Calculated properties

Compound & System & Method & Remark & Result \\
\hline
NF3 adsorbed on hydroxylated monoclinic HfO2(-111), with 2.3 terminal OH and 2.3 bridging OH per nm² & coverage 0.76 per nm², intact & r²SCAN+rVV10 & at best metastable, as a reacted form is lower in r2SCAN+rVV10 & length of the shortest adsorbate-to-surface N-Hf bond 2.71 angstrom; smallest H-acceptor separation among surface-donated O-H···F hydrogen bonds 2.16 angstrom; largest F-N bond length change upon adsorption -0.025 angstrom \\
NH adsorbed on Hf/N-terminated HfN(100) & - & rev-vdW-DF2 & the program warned about an electronic state & d(N_ads–Hf_surf), shortest 1.86 angstrom; N-H bond length of the adsorbed species 1.02 angstrom \\